Computed values

Q: What does r2SCAN+U give for hexagonal AgCuFe$_{2}$O$_{4}$ [#187]?
A: The distance to the next valence band of its spin is 0.00 eV.

Q: What does r2SCAN+rVV10 give for triclinic C$_{12}$H$_{38}$CuN$_{16}$O$_{12}$ [#2]?
A: The distance to the next valence band of its spin is 0.36 eV and the distance to the valence top of the other spin is 0.34 eV.

Q: What does r2SCAN+rVV10 give for Sr4SbS2 [Cmcm]?
A: The distance to the next valence band of its spin is 0.00 eV.

Task: estimate the r2SCAN+U+rVV10 result for Fe2VCl8 [C2/m].
Answer: distance to the next valence band of its spin 0.19 eV

Task: estimate the r2SCAN+U result for tetragonal CrSbO$_{4}$ [#119].
Answer: distance to the next valence band of its spin 0.93 eV

Task: estimate the r2SCAN+U result for trigonal K$_{3}$CrW$_{2}$O$_{9}$ [#164].
Answer: distance to the next valence band of its spin 0.13 eV

Task: estimate the r2SCAN+U result for CoCrO4·H2O [C2/c].
Answer: distance to the next valence band of its spin 0.11 eV

Task: estimate the r²SCAN result for monoclinic LiSrPuO$_{5}$ [#15].
Answer: distance to the next valence band of its spin 0.17 eV

Task: estimate the r²SCAN result for triclinic CuMoO$_{4}$ [#2].
Answer: distance to the next valence band of its spin 0.06 eV

Task: estimate the r2SCAN+rVV10 result for monoclinic CsNpTe$_{2}$Cl [#11].
Answer: distance to the next valence band of its spin 0.02 eV

Task: estimate the r2SCAN+rVV10 result for Cs2Ca2NpS6 [C2/m].
Answer: distance to the next valence band of its spin 0.06 eV

Task: estimate the r2SCAN+rVV10 result for monoclinic Li$_{4}$MnSn$_{2}$Se$_{7}$ [#9].
Answer: distance to the next valence band of its spin 0.01 eV

Q: What does r2SCAN+U give for monoclinic Cs$_{2}$NiAtO$_{6}$ [#12]?
A: The distance to the next valence band of its spin is 0.12 eV.

Task: estimate the r2SCAN+U result for tetragonal Cs$_{4}$Mn$_{2}$PdF$_{12}$ [#141].
Answer: distance to the next valence band of its spin 0.00 eV

Task: estimate the r2SCAN+U result for trigonal NaZnVF$_{6}$ [#163].
Answer: distance to the next valence band of its spin 0.00 eV and distance to the valence top of the other spin 2.54 eV

Task: estimate the r2SCAN+U result for triclinic TiV$_{7}$O$_{12}$ [#1].
Answer: distance to the next valence band of its spin 0.39 eV

Q: What does r²SCAN give for tetragonal Ba$_{2}$IrO$_{4}$ [#123]?
A: The distance to the next valence band of its spin is 0.47 eV.

Task: estimate the r²SCAN result for triclinic AgPbF$_{6}$ [#2].
Answer: distance to the next valence band of its spin 0.11 eV

Q: What does r2SCAN+rVV10 give for Cs3Sc2PuTe6 [C2/m]?
A: The distance to the next valence band of its spin is 0.03 eV.

Q: What does r2SCAN+U give for monoclinic SrFe$_{2}$(PO$_{4}$)$_{2}$·2H$_{2}$O [#12]?
A: The distance to the next valence band of its spin is 0.00 eV.

Task: estimate the r2SCAN+U result for orthorhombic Mg$_{2}$VO$_{3}$ [#71].
Answer: distance to the next valence band of its spin 0.01 eV

Q: What does r2SCAN+rVV10 give for BaOsO4I [C2/m]?
A: The distance to the next valence band of its spin is 0.75 eV.

Task: estimate the r2SCAN+U result for xanthiosite (Ni3(AsO4)2) [P21/c].
Answer: distance to the next valence band of its spin 0.00 eV

Q: What does r²SCAN give for monoclinic Na$_{3}$Ag$_{3}$CuCl$_{8}$ [#12]?
A: The distance to the next valence band of its spin is 0.00 eV.